First-principles data

r2SCAN ΔSCF on r2SCAN+rVV10 geometries run on p(2×2) asymmetric-dimer reconstruction of clean Ge(100), O atom (in CO; bonded to C) of reacted W(CO)6 (split into C5O5W (on Ge) and CO (on Ge)), coverage 0.78 × 10¹⁴ cm⁻² (remark: its lab check passed, but had no case like this; other products may be lower; less sure, as electrons probably drifted into a level that the hole pulls down) finished: core-level O 1s binding energy (from the vacuum level of the adsorbate-free surface, calibrated to one measured line) = 538.23 eV
LAK ΔSCF on r2SCAN geometries run on m-ZrO2(010) with TiN(001) top and bottom electrodes and 5.5 additional O atoms per nm², O atom (bonded to 3 Zr at 2.10 to 2.26 Å and 1 Y at 2.25 Å; bonded to the added Y; 4.5 Å into the monoclinic ZrO2(010) from the electrode's outer plane) at Y on Zr's site (2.9 Å into the monoclinic ZrO2(010) from the electrode's outer plane) in a stack (remark: atoms' shifts narrowly missed their lab check; one small model of the interface; the oxide's binding energies are probably too high) finished: core-level O 1s binding energy (from the Fermi level, calibrated to one measured line) = 530.68 eV
HSE06 ΔSCF on r2SCAN+rVV10 geometries run on hydroxylated monoclinic HfO2(-111), with 2.3 terminal OH and 2.3 bridging OH per nm², surface O atom (bonded to 2 Hf, and to Zr of the adsorbate; 0.6 Å below the adsorbate-free surface's top heavy atom) beside the adsorbed product of the step O-H* + O-Zr(OH)3* → (O)2Zr(OH)2* + H2O (earlier: ZrCl4 binds at O-H and loses Cl as HCl, then H2O replaces the grafted group's Cl with OH, releasing HCl (three times)), coverage 0.76 per nm² (remark: its lab check passed, but had no case like this; the product may have lower forms) finished: core-level O 1s binding energy (from the vacuum level of the adsorbate-free surface, calibrated to one measured line) = 535.48 eV, core-level O 1s binding-energy shift (relative to the substrate's own line) = 0.29 eV
r2SCAN ΔSCF on r2SCAN+rVV10 geometries run on hydroxylated α-Al2O3(0001) (15.3 bridging OH/nm²), surface O atom (bonded to 2 Al, and to B of the adsorbate; 0.1 Å below the adsorbate-free surface's top heavy atom; one of 2 alike) beside the adsorbed product of the step O-H* + O-BCl2* → (O)2BCl* + HCl (earlier: BCl3 binds at O-H and loses Cl as HCl), coverage 0.73 × 10¹⁴ cm⁻² (remark: its lab check passed, but had no case like this; the product may have lower forms) finished: core-level O 1s binding energy (from the vacuum level of the adsorbate-free surface, calibrated to one measured line) = 534.84 eV, core-level O 1s binding-energy shift (relative to the substrate's own line) = 0.60 eV, initial-state part of the O 1s shift (relative to the substrate's own line) = 0.13 eV, final-state (screening) part of the O 1s shift (relative to the substrate's own line) = 0.47 eV